Simulation summary

Compound; Space group; System; Functional; Remark; Metastable (+8/+7) charge transition level above the VBM [eV]; Metastable (+8/+7) charge transition level below the CBM [eV]
monoclinic HfO2; P21/c; C on O's site next to a vacancy of O; DFT-HSE06; C_O–v_O(+8) may not be converged; 1.94; 3.75